Calculated properties

According to PBE, a neutral Ge antisite on the Si site (site 1 of 2) in GeSi₅N₈ (space group I4̄) (28-atom simulation cell) has a mean outward displacement of first-shell atoms from the defect site of 0.093 Å and a maximum host-atom displacement of 0.097 Å. According to PBEsol, a neutral Ge-site vacancy (site 2 of 5) in SiGe₅N₈ (space group Pm) (28-atom simulation cell) has a mean outward displacement of first-shell atoms from the defect site of 0.010 Å and a maximum host-atom displacement of 0.216 Å. According to PBEsol, a neutral Ge-on-Sn antisite in SnSi2Ge3 (space group P3m1) (24-atom cell) has a mean outward displacement of first-shell atoms from the defect site of -0.117 Å and a maximum host-atom displacement of 0.140 Å. According to PBEsol, a neutral As-site vacancy in In₄Sb₃As (space group P4̄3m) (32-atom simulation cell) has a mean outward displacement of first-shell atoms from the defect site of -0.308 Å and a maximum host-atom displacement of 0.308 Å. According to PBE, a neutral Al vacancy (site 1 of 3) in Zn2InAl3O8 (space group P1) (28-atom cell) has a mean outward displacement of first-shell atoms from the defect site of 0.187 Å and a maximum host-atom displacement of 0.418 Å. According to PBEsol, a neutral Ti-site vacancy in barium metatitanate (space group Pm) (30-atom simulation cell) has a mean outward displacement of first-shell atoms from the defect site of 0.188 Å and a maximum host-atom displacement of 0.327 Å. At the PBE level, a neutral In-site vacancy in cadmium indium aluminum oxide (CdInAlO₄) (space group Imma) (28-atom simulation cell) shows a mean outward displacement of first-shell atoms from the defect site of 0.125 Å and a maximum host-atom displacement of 0.187 Å. According to r²SCAN, a neutral Sn-site vacancy (site 3 of 3) in Sn₃SiGe₄ (space group Cm) (32-atom simulation cell) has a mean outward displacement of first-shell atoms from the defect site of -0.259 Å and a maximum host-atom displacement of 0.604 Å. At the PBE level, a neutral Y-site vacancy (site 1 of 2) in yttrium tantalum niobium oxide (Y₂TaNbO₈) (space group C2) (24-atom simulation cell) shows a mean outward displacement of first-shell atoms from the defect site of 0.167 Å and a maximum host-atom displacement of 0.266 Å. According to PBEsol, a neutral Hf antisite on the Zr site in HfZr₂CN₂ (space group P3̄m1) (24-atom simulation cell) has a mean outward displacement of first-shell atoms from the defect site of -0.022 Å and a maximum host-atom displacement of 0.026 Å. At the PBEsol level, a neutral Nb-site vacancy in yttrium niobium boride (YNbB₄) (space group Pmmm) (24-atom simulation cell) shows a mean outward displacement of first-shell atoms from the defect site of 0.036 Å and a maximum host-atom displacement of 0.070 Å. According to PBEsol, a neutral Ag antisite on the Sn site in Ag₆ZnSn intermetallic (space group Pmm2) (32-atom simulation cell) has a mean outward displacement of first-shell atoms from the defect site of -0.029 Å and a maximum host-atom displacement of 0.045 Å. At the PBE level, a neutral N-site vacancy (next to 4 Nb, 1 Ti and 1 Zr) in zirconium titanium niobium nitride (ZrTiNbN₃) (space group I4mm) (-1% biaxial strain in the (001) plane, 30-atom supercell) shows a mean outward displacement of first-shell atoms from the defect site of -0.062 Å and a maximum host-atom displacement of 0.100 Å. At the PBE level, a neutral Hf vacancy in Li2HfWO6 (space group R3) (40-atom cell) shows a mean outward displacement of first-shell atoms from the defect site of 0.210 Å and a maximum host-atom displacement of 0.719 Å. According to PBEsol, a neutral Al vacancy (next to 10 Al and 2 Ni) in NiAl3 (space group Cmmm) (32-atom cell) has a mean outward displacement of first-shell atoms from the defect site of -0.049 Å and a maximum host-atom displacement of 0.197 Å. According to rVV10, a neutral N vacancy (site 1 of 2) in BN (space group P-6m2) (48-atom cell) has a mean outward displacement of first-shell atoms from the defect site of -0.094 Å and a maximum host-atom displacement of 0.094 Å.